Crystal, Case, Theory, Remark, Hafnium 4f7/2 ionisation energy referred to the adsorbate-free surface's vacuum level after calibration against a single measured line [eV]
a-HfO₂ with OH coverage of 6.7 nm⁻², "surface Hf atom (bonded to 6 O, and to Cl of the adsorbate; 3.2 Å below the adsorbate-free surface's top heavy atom) beside intact adsorbed MoOCl4, surface coverage 0.84 nm⁻²", HSE06 ΔSCF on r2SCAN+rVV10 geometries, "its lab check passed, but had no case like this; one small patch, and a learned potential made the glass; its calibration, in a metal, may not carry over; at best metastable, as a reacted form is lower; a bond of the surface opens; less sure for a transition metal in a compound", 21.12